Simulation summary

Compound  Space group  Method  Elastic constant C11 [GPa]  Elastic constant C12 [GPa]  Elastic constant C13 [GPa]  Elastic constant C22 [GPa]  Elastic constant C23 [GPa]  Elastic constant C33 [GPa]
monoclinic F5 Li1 Sn1  C2/c, #15  DFT (r2SCAN)  50.4  14.5  28.7  12.9  9.7  83.5